With r2SCAN, we obtain for Fe4Co in R-3m an average Bader volume per Fe atom of 11.4 Å^3 and an average Bader volume per Co atom of 12.0 Å^3.